First-principles data

formula  space group  case  method  remark  result
La/V co-substituted ZrO2 (monoclinic, P21/c) with cation fractions of 3.12% and 3.12%, respectively  -  zero external stress, random alloy modelled by one Zr30LaVO64 SQS  r2SCAN+rVV10  not checked against measurements  B_VRH 204 GPa; arithmetic mean of the Voigt and Reuss shear moduli 55 GPa
β-Ga2O3(010), fluorinated to 2.9 nm⁻² terminal and 8.7 nm⁻² bridging F  -  Cl atom (in Cl3Hf; bonded to Hf; one of 2 alike) of reacted HfCl4 (split into Cl3Hf (on F and Ga) and Cl (on Ga)), adsorbate coverage of 0.73 per nm²  r2SCAN on r2SCAN+rVV10 geometries  the surface is metastable, as it has a lower form; other products may be lower  ground-state QTAIM charge of Cl -0.57 e; final-state Bader charge of Cl, including the core-hole charge 0.12 e; adsorbate Bader electron gain in the core-hole state (overstates charge transfer) 0.17; range of initial-state Cl 2p3/2 core-level shifts among like atoms (max − min) 0.15 eV
HfSiO4  I41/amd  Fe on Si's site  DFT-HSE06  a further charge may be stable; this method missed its lab check  lower end of the stable charge-state range -2 e
In-Ga-Zn oxide (amorphous, 4:2:3 metal atomic ratio)  -  In atom (bonded to 5 O; 3.07 Å from the defect) at an O vacancy with one H 2.8 Å away (charge -1; as H on metal; the missing O was bonded to 3 In; the metals nearest to the vacant site are In at 1.9 Å, In at 2.0 Å, In at 2.5 Å, In at 3.1 Å and In at 3.2 Å)  DFT-r2SCAN  such values missed their lab check, which had only other elements; a learned potential made the glass; metals trap two of the electrons, and in HSE06 such forms are almost never as stable as charge +1  quadrupole coupling constant C_Q of ¹¹⁵In -224 MHz; quadrupolar asymmetry parameter η_Q 0.71
In2O3 (Ia-3) with I on 4.17% of the O sites (1.9×10²¹ cm⁻³)  -  periodic array of neutral dopants, at the undoped r2SCAN lattice, no spin-orbit coupling  HSE06 on r2SCAN geometries  not checked against measurements  VBM energy of the doped crystal relative to the pristine VBM, after alignment at the host cores -0.093 eV; spectral weight retained by the valence band edge 83 %; I character of the VBM 7.3 %; doping-induced conduction band edge shift (aligned at the host cores) -0.137 eV; remaining spectral weight at the bottom of the conduction band 91 %; I contribution to the conduction band minimum 2.9 %
hydroxylated monoclinic-phase HfO2(-111) at 2.3 terminal plus 2.3 bridging OH per nm²  -  reaction O-H* + NbCl5 → O-NbCl4* + HCl (first ligand exchange), A_cell = 1.31 nm²  RPBE//r2SCAN+rVV10  not checked against measurements  net energy change from isolated reactants to isolated products at the most favorable site examined -0.52 eV
single W adatom on monolayer h-BN under 1.5% of biaxial tension  -  -  transition-state theory on r2SCAN+rVV10  this method missed its lab check on barriers; the search for paths was incomplete; functionals disagree on its spin; the prefactor is assumed, and may be tenfold off; only a scale, as the barrier is under 3 kT  single-path hopping rate in the most favorable direction at 25 °C 3.7e+12 s⁻¹; single-path hopping rate in the most favorable direction at 100 °C 5.2e+12 s⁻¹; single-path hopping rate in the most favorable direction at 250 °C 8.2e+12 s⁻¹; single-path hopping rate in the most favorable direction at 400 °C 1.1e+13 s⁻¹
aqueous conversion of [Hf(C5H7NO4)(OH)2(H2O)2] (distorted pentagonal bipyramidal, singlet, ligand bound by 1 amine N and 2 carboxyl O) to [Hf(C5H8NO4)(OH)3(H2O)] (octahedral, singlet, ligand bound by 2 carboxyl O, protonated at amine N)  -  balanced by liquid water; ligand, in any protonation state: L-glutamate  ωB97M-V/SMD//B3LYP-D4 with no outer waters  not checked against measurements  standard Gibbs energy change (ΔG°, 25 °C) 5.6 kJ mol⁻¹
unpassivated (110) face of rutile-structured TiO2  -  ordered monolayer of the phosphonic acid C11H25O4P (R-PO(OH)2 → RPO3H* + H*, R = 11-hydroxyundecyl, H* on a surface anion)  optB88-vdW on rev-vdW-DF2 geometries  not checked against measurements; sensitive to the slab's thickness; a small difference, which magnifies errors; at one density or more, protons moved, so the layer isn't quite the equation's product  energy change per molecule added on taking the packing density from 2.61 to 3.49 per nm² (negative if energy is released) -3.6 eV
Si0.5Ge0.5(100)-(2×1), with one Cl on each dimer atom  -  etch step (*Ge)2SiCl2 + Cl(g) → (*Ge)SiCl3 + *Ge• (Cl• breaking the Si-Ge back bond, from the Si side; once the site has reacted with 1 Cl2), at a site where one Si atom starts bonded to Cl at 2.03, Cl at 2.09, Ge at 2.37, Ge at 2.43 Å, 1.22 nm² cell  r2SCAN+rVV10  includes the strain of a crowded layer; one random arrangement of the alloy; the path was followed in a higher electronic state  product-state length of the new Si-Cl bond 2.04 Å
TiCp2 adsorbed on Si/Ti-terminated C54-TiSi2(131) (axes a < b < c)  -  -  rev-vdW-DF2  this method missed its lab check; an adsorbate's ring lies on the surface, and has nearly left its metal  ΔE_f (vs. Ti(s), CH4(g), H2(g)) 7.40 eV
the reaction Al(N(CH3)2)2(EtCp)* → Al(N(CH3)2)2* + (EtCp)* on Al-terminated NiAl(100)  -  -  r2SCAN+rVV10//rev-vdW-DF2  this method puts whole depositions too far uphill; an adsorbate's ring lies on the surface, and has nearly left its metal  energy of reaction with all species adsorbed separately -0.59 eV
Si2N2O  -  recoiling Si atom, sinoite structure, axes c < b < a, bonded to 3 N and 1 O, 200-atom cell at 0 K, kicked about 3° off [100], 59° from pointing at a bonded neighbour, on a line that passes 1.5 Å from the N atom 0.9 Å ahead  r2SCAN molecular dynamics  not checked against measurements; run without spin, though a magnetic state lies lower  stored energy of the relaxed damage for a recoil energy of 51.4 eV 19.50 eV
bare Ag(111)  -  ordered monolayer of the sulfonic acid C12H26O3S (R-SO3H → RSO3* + ½ H2, R = dodecyl)  rev-vdW-DF2  this kind of calculation missed its lab check  surface density that minimises the energy per adsorbed molecule (3.47, 3.97 and 4.63 compared) 4.63 molecules/nm²
reaction Cu(hfac)(cod)(g) + 3 Al(CH3CH(CH2)CH3)3(g) → CuAl2(s) + Al(CH3CH(CH2)CH3)2(hfac)(g) + cod(g) + 7/2 CH3CH(CH3)CH3(g) + 7/2 CH3C(CH2)CH3(g)  -  cod: 1,5-cyclooctadiene, hfac: hexafluoroacetylacetonate  r2SCAN+rVV10//rev-vdW-DF2  this method missed its lab check, putting depositions too far uphill  ZPE-uncorrected reaction energy (electronic energies only) -2.44 eV; Gibbs free energy change at 200 °C for gaseous reactants and products each at 1 bar -6.16 eV; Gibbs free energy change at 300 °C for gaseous reactants and products each at 1 bar -6.89 eV; Gibbs free energy change at 400 °C for gaseous reactants and products each at 1 bar -7.61 eV
In-Zn-O in the amorphous phase (In:Zn at. ratio 1:3)  -  Zn atom (bonded to 4 O; to 5 O without the defect; 2.26 Å from the defect) at an O vacancy with one H 2.1 Å away (charge -1; as H on metal; the missing O was bonded to 2 In and 2 Zn; the metals nearest to the vacant site are Zn at 1.7 Å, In at 2.0 Å, Zn at 2.3 Å, In at 2.6 Å and Zn at 2.6 Å)  LAK on r2SCAN geometries  such values missed their lab check; a learned potential made the glass; it may ionize in a larger cell; metals trap two of the electrons, and in HSE06 such forms are almost never as stable as charge +1  QCC C_Q for Zn-67 -12.9 MHz
bare tetragonal W2N(001), of the β-Mo2N type  -  ordered monolayer of the thiol C4H10S (R-SH → RS* + ½ H2, R = butyl), 5.46 molecules per nm², 1 per cell  rev-vdW-DF2  this kind of calculation missed its lab check  monolayer thickness (top atom of the uncoated surface to top atom of the molecules, excluding H) 6.5 Å
In-Ga-Zn oxide (amorphous, 2:3:1 metal atomic ratio)  -  O atom (bonded to 2 In and 1 Ga; to 3 In and 1 Ga without the defect; 3.40 Å from the defect) at interstitial H (charge +1; as a hydroxyl; nearest metals Ga at 2.4 Å, In at 2.5 Å, Ga at 2.5 Å, Ga at 2.8 Å and Ga at 3.0 Å)  DFT-r2SCAN  not checked against measurements; a learned potential made the glass; includes a lasting rearrangement of the glass; without the cell's charged background, about 0.2 eV higher per unit of positive charge; with the core hole its sign may differ  initial-state O 1s core-level binding energy shift relative to the O average in the defect-free film 0.17 eV; initial-state O 1s core-level shift (CLS) from the same atom's binding energy in the pristine structure 0.24 eV
bare α-quartz SiO2(0001), closed by siloxane bridges  -  band of the symmetric C-H stretch of CH3 bonded to Si (3 modes per cell) at the reacting site after the step SiMe3(NMe2) → SiMe3* + NMe2*, 1.4 nm² per periodic cell  DFT-PBEsol  the product may have lower forms  average interatomic distance in the bonds that stretch 1.103 Å
Hf substituting for Ta in amorphous Cu50Ta50  -  averaged over the different sites  RPBE on r2SCAN geometries  not checked against measurements; a learned potential made the glass; only 2 sites gave a value  substitution energy relative to bulk Hf and bulk Ta -0.05 eV
pristine iridium (111) substrate  -  C atom (bonded to 3 H and N) of intact adsorbed HNEtMe, adsorbate coverage of 0.98 per nm²  r2SCAN ΔSCF on r2SCAN+rVV10 geometries  not checked against measurements  core-level C 1s binding-energy shift (relative to C bonded to 3 H and N in gaseous HNEtMe, after adding the adsorbate-free surface's work function) -0.37 eV; initial-state part of the C 1s shift (relative to C bonded to 3 H and N in gaseous HNEtMe, after adding the adsorbate-free surface's work function) 2.02 eV; final-state (screening) part of the C 1s shift (relative to C bonded to 3 H and N in gaseous HNEtMe, after adding the adsorbate-free surface's work function) -2.39 eV
cristobalite-like GeSe2  I-42d  Rh on Ge's site  DD-RSH-CAM  -  ZPL energy for electron capture by the 0 charge state 1.75 eV; Franck–Condon relaxation energy on electron trapping by the 0 charge state 0.35 eV; mean phonon energy E_ph for capture of an electron by the 0 charge state 20 meV; lower bound on the HR factor for electron capture at charge 0 17.9; classical barrier for electron capture by multiphonon emission at a center of charge 0 1.38 eV; E_em (radiative e⁻ capture, initial charge 0) 1.39 eV
uncovered Ta(110) surface  -  reaction F* + SiF3* → SiF4 (ligand's removal by a reducing agent's fragment; following SiF4 → SiF3* + F*; the grafted Si is bonded to three Ta of the surface), in-plane supercell area 1.23 nm²  r2SCAN+rVV10  -  zero-point energy difference between transition state and initial state -0.02 eV
amorphous Ga-Zn oxide (Ga:Zn = 1:2)  -  Ga atom (neighbours O at 1.81, 1.85, 1.86 and 1.91 Å; nearest metal Zn at 2.77 Å; 4.57 Å from the defect) at an O vacancy holding one H (charge 0; as H on metal; the missing O was bonded to 2 Ga and 1 Zn; nearest metals Ga at 1.7 Å, Ga at 2.0 Å, Zn at 2.1 Å, Zn at 2.5 Å and Zn at 3.4 Å)  HSE06 on r2SCAN geometries  a learned potential made the glass; this form is never the stable one in HSE06  l = 0 component of the spin population in the atom's PAW augmentation sphere 0.002 electrons; atomic p spin population (PAW sphere) 0.002 electrons; on-site d spin population (PAW sphere) 0.001 electrons